Computed values

| Formula | Symmetry | System | Functional | Remark | Result |
|---|---|---|---|---|---|
| α-quartz silicon dioxide | P3221, #154 | complex formed by C on the Si site and F on the O site (CSi–FO), charge -1, C1 symmetry, local vibrational mode: the highest of 3, in a phonon gap | r2SCAN | its lab check passed, but had no case like this | harmonic wavenumber 992 cm-1; harmonic wavenumber (¹³C in place of ¹²C at the defect's C) 988 cm-1 |
| a-InGaZnO4 cooled at a rate of 3 × 10¹² K/s | - | In atom (bonded to 6 O; 3.94 Å from the defect) at interstitial H (charge -1; as H on metal; nearest metals Ga at 1.6 Å, Zn at 1.8 Å, Zn at 2.5 Å, Ga at 2.6 Å and Zn at 2.7 Å) | LAK on r2SCAN geometries | such values missed their lab check, which had only other elements; a learned potential made the glass; usually not the lowest form at this charge | quadrupole coupling C_Q of ¹¹⁵In -260 MHz |